The reaction O-H* + Ta(NMe2)5 → O-Ta(NMe2)4* + HNMe2 (first ligand exchange) on hydroxylated monoclinic ZrO₂ (1̄11) with a bridging OH density of 4.5 nm⁻² (1.33 nm² supercell) was studied in r²SCAN+rVV10 (remark: this method missed its lab check on barriers; the path ends above the lowest product, and the step's own rise may be far lower), where its overall ΔE‡ including the desorption step (greatest rise from any state to any that follows it) equals 0.90 eV.